Calculated properties

formula, space group, theory, remark, formation energy from the elements [eV/atom]
ordered PtGe0.5Si0.5, Pmc21, AM05, doubtful: it includes the strain energy of another functional's geometry, -0.6